{"compound": "NiCl2/SiH2I2 thermal ALD of NiSi on Ni/Si-terminated NiSi(010), cell axes ordered b < a < c", "system": "doses: 10 Pa for 2 s then 100 Pa for 10 s, with 5 s purges", "method": "a mean-field microkinetic model on r2SCAN+rVV10//rev-vdW-DF2 (worse than guessing on published processes)", "remark": "this model missed its lab check; growth may be false or begin too cold, as the functionals may put it too far downhill; growth from the precursor alone may be false; some by-products' volatility is assumed; saturation is unsure, as dense layers rebuild the surface; self-limited growth, off the film's composition; the amount may depend on the film's assumed reach", "net Ni growth per cycle (300 °C) [atoms/nm²]": 23, "net Si growth per cycle (300 °C) [atoms/nm²]": 39}
{"compound": "thermal atomic layer deposition of Ni on Ni(111) using Ni(CH2CHCH2)2, CH3CH2I and H2, pulsed in that order", "system": "doses: 10 Pa for 2 s then 100 Pa for 10 s then 100 Pa for 10 s, with 5 s purges", "method": "a mean-field microkinetic model on rev-vdW-DF2 (worse than guessing on published processes)", "remark": "this model missed its lab check; the model has no sink for the precursor's carbon, so any that stays limits growth; by-products leave only because the model's crowding weakens their binding; unlimited, CVD-like growth from an endless supply of gas, with solid C favoured", "net Ni growth per cycle (300 °C) [atoms/nm²]": 3.6, "net Ni growth per cycle (400 °C) [atoms/nm²]": 9.5}
{"compound": "thermal ALD of NiSi2 on Si-terminated NiSi2(111) from Ni(PF3)4, then SiHCl3, then H2", "system": "doses: 10 Pa for 2 s then 100 Pa for 10 s then 100 Pa for 10 s, with 5 s purges", "method": "a mean-field microkinetic model on optB88-vdW//rev-vdW-DF2 (worse than guessing on published processes)", "remark": "this model missed its lab check; some by-products' volatility is assumed; saturation is unsure, as dense layers rebuild the surface; no growth of NiSi2; that may be false, as this functional puts deposition too far uphill", "net Ni growth per cycle (100 °C) [atoms/nm²]": 0.00, "net Si growth per cycle (100 °C) [atoms/nm²]": 0.00, "net Ni growth per cycle (300 °C) [atoms/nm²]": 0.00, "net Si growth per cycle (300 °C) [atoms/nm²]": 0.00}